| Crystal | System | Theory | Remark | Surface stress f along the 7.14 Å cell axis (f > 0 for tension) [N/m] | τ⊥ (surface stress normal to the 7.14 Å cell edge, tension positive) [N/m] | abs. shear surface stress (along the 7.14 Å cell axis) [N/m] |
|---|---|---|---|---|---|---|
| slab model of the orthorhombic Pca21 Hf0.5Zr0.5O2 (111) surface (free-standing, 6 cation layers) | c-axis polarization, alternating hafnium and zirconium planes, uptake of 1 OH⁻ per 45 Å² on the positive face and as many H⁺ on the negative face | r2SCAN+rVV10 | not checked against measurements | 5.43 | 3.00 | 0.14 |